DFT results

rVV10 predicts that As3Cl3SSe2 (space group R3) has a density of 3.982 g/cm³, a mean distance to the nearest neighbour of 2.622 Å, a lattice constant a of 6.489 Å, a lattice constant c of 17.88 Å, a mean distance from Se to its 3 nearest neighbours of 2.636 Å and a mean distance from S to its 3 nearest neighbours of 2.508 Å.

HSE06 hybrid DFT gives the (100) surface of CaAuBiSe3 (space group P21/m) (15.1 Å film) a calculated smallest direct gap of 1.147 eV.

r2SCAN meta-GGA predicts that RhCo2Pt (space group P4/mmm) has a lattice constant a of 3.781 Å and a lattice constant c of 3.651 Å.

DFT (PBEsol) gives a nanosheet of AtHfN an electron affinity of 3.99 eV.

HISS predicts that the (100) surface plane of La2N3OTa (space group Immm) (7.9 Å thick) has a calculated smallest direct gap of 2.416 eV.

r2SCAN meta-GGA gives neutral hafnium on the palladium site (HfPd) (site 2 of 5) in HfMnPd14 (space group P4/mmm) (32-atom host supercell) (remark: doubtful: the average over energy may be far from the value at the Fermi level itself, and can even change the other way) a density of states within about 0.4 eV of the Fermi level of 0.817 states/eV per atom.

OFR2 predicts that neutral ruthenium on the iron site (RuFe) in FeLa2RuSi4 (space group Amm2) (32-atom host supercell) has a density of states within about 0.4 eV of the Fermi level of 0.543 states/eV per atom.

DFT (PBEsol) predicts that magnesium selenate (space group I-4) has a bulk modulus of 12 GPa.